First-principles data

Task: estimate the r2SCAN with semicore states result for a Zn atom (bonded to 4 O at 1.93 to 2.00 Å) in indium zinc oxide (amorphous, 1 In per 2 Zn) (non-defective cell, melt-quench realization 4) (remark: such values missed their lab check; a learned potential made the glass).
Answer: ⁶⁷Zn quadrupolar coupling constant C_Q -13.8 MHz

Task: estimate the LAK on r2SCAN geometries result for a Zn atom (bonded to 4 O; 3.19 Å from the defect) at interstitial H (charge -1; as H on metal; nearest metals Zn at 1.7 Å, Zn at 1.7 Å, Ga at 2.9 Å, Zn at 3.2 Å and Zn at 3.2 Å) in gallium zinc oxide (amorphous, 1 Ga per 5 Zn) (remark: such values missed their lab check; a learned potential made the glass; usually not the lowest form at this charge).
Answer: ⁶⁷Zn quadrupolar coupling constant C_Q 22.7 MHz